Calculated properties

formula	symmetry	case	method	remark	formation energy relative to that of off-center F on Al's site, at the 2a Al site [eV]
Ru2Al3	I4/mmm	F at a vacancy of Ru near Ru on Al's site, replacing one 2a Al atom	r2SCAN	not checked against measurements	-1.78